First-principles data

r2SCAN+rVV10 run on Si(100)-(2×1), with one Cl on each dimer atom, etch step (*Si)2(*SiCl)SiCl + HCl(g) → (*Si)(*SiCl)SiCl2 + *SiH (HCl breaking the Si-Si back bond; biaxially strained by +2%), 1.23 nm² cell (remark: not checked against measurements) finished: adsorption energy before reaction (negative if bound) = -0.16 eV, reaction energy (from the separated reactants to the product) = 0.00 eV
rev-vdW-DF2//r2SCAN+rVV10 run on a-SiO2 slab carrying 1.4 free OH per nm² of surface, etch step (*O)2SiF2 + H2O(g) → (*O)SiF2(OH) + *OH (H2O breaking the Si-O back bond; once the site has reacted with 1 HF), at the Si that starts bonded to F at 1.58, F at 1.58, O at 1.59 and O at 1.60 Å, whose 1.60 Å bond breaks, 1.45 nm² cell (remark: not checked against measurements; one patch of a glass that a learned potential made; one site of one small amorphous model; the surface is metastable, as it has a lower form) finished: adsorption energy before reaction (negative if bound) = -0.35 eV, reaction energy (from the separated reactants to the product) = -0.05 eV, reaction energy (from the separated reactants to the product, at the best site found) = -0.54 eV